Calculated properties

We ran r2SCAN ΔSCF on r2SCAN+rVV10 geometries on a surface Co atom (bonded to 7 Si, and to Si of the adsorbate; 0.4 Å below the adsorbate-free surface's top heavy atom) beside reacted SiH(NMe2)3 (split into C6H18N3Si (on Co and Si) and H (on Co)) on bare CoSi2(111), ending in a Si-Co-Si trilayer (coverage 0.91 per nm²) (remark: its lab check passed, but had no case like this; its calibration, in a metal, may not carry over; other products may be lower) and found that its binding energy E<sub>b</sub> of the cobalt 2p3/2 level with respect to the Fermi energy after calibration to one experimental line is 778.88 eV.
When a surface Co atom (bonded to 9 Co, and to Cl of the adsorbate; level with the adsorbate-free surface's top heavy atom; one of 6 alike) beside reacted Si(nPr)Cl3 (split into C3H7ClSi (on Co) and 2 × Cl (on Co)) on clean Co(0001) (surface coverage 1.19 nm⁻²) is calculated with r2SCAN ΔSCF on r2SCAN+rVV10 geometries (remark: its lab check passed, but had no case like this; its calibration, in a metal, may not carry over; other products may be lower; about the mean of a spin-split line), the binding energy E<sub>b</sub> of the cobalt 2p3/2 level with respect to the Fermi energy after calibration to one experimental line is 778.27 eV.